First-principles data

tetragonal Nb8AuIn (P4mm) was studied in r2SCAN meta-GGA, where its mass density equals 9.58 g/cm3, its energy relative to the most stable decomposition products equals 32 meV per atom, its E_coh per atom equals 5.79 eV per atom and its DOS(EF) equals 0.77 per eV per atom.

trigonal NaLiSi4N6 (P3_1) was studied in r2SCAN meta-GGA, where its mass density equals 3.10 g/cm3, its energy relative to the most stable decomposition products equals 28 meV per atom and its E_coh per atom equals 5.41 eV per atom.